First-principles data

PBEsol + Boltzmann transport with a constant mean free path gives Nb2CP (P63/mmc) (r2SCAN structure) (remark: the same calculation in r2SCAN missed its lab check) a low-field Hall coefficient R0 for H ∥ a at T = 295 K of -1.06 ×10⁻¹⁰ m³/C, a 295 K low-field ordinary Hall coefficient (B along c, electrons negative, holes positive) of -1.28 ×10⁻¹⁰ m³/C and an ordinary Hall effect (OHE) coefficient averaged over orientations at 295 K (weak field, negative for electrons) of -1.13 ×10⁻¹⁰ m³/C.

B3LYP-D4/C-PCM predicts that the transition state in the aqueous cleavage of the Ge-H bond of GeH(GeH3)2-H (a cluster model of germanium) by H2F3⁻ (3 further explicit waters, etchant at 1 mol/L, direct path with no adduct; at this point: Ge-F forms, Ge-H breaks and H transfer) has a distance between the central Ge and the leaving H of 1.934 Å, a magnitude of the imaginary vibrational frequency of 506 cm^-1, a Ge-F distance (forming bond) of 2.015 Å and a forming bond–leaving group bond angle of 175 °.

ωB97M-V//ωB97X-D3(BJ) predicts that the gas-phase dissociation TaHCl4⁻ → TaCl4 + H⁻ (remark: not checked against measurements) has a ΔE_diss(0 K) of 3.93 eV.

r2SCAN+rVV10 gives tetragonal P42/nmc Hf0.5Zr0.5O2 with Sc substituting 6.25% of the cation sites and charge-compensating vacancies on 1.56% of the O sites (clamped to the polar phase's (001) plane at -1% biaxial strain, in its own lowest orientation, one quasi-random Hf15Zr15Sc2O63 cell) (remark: not checked against measurements) a smallest of the three pseudocubic lattice parameters of 4.990 Å, an intermediate pseudocubic lattice constant of 5.079 Å and a largest pseudocubic lattice parameter of 5.189 Å.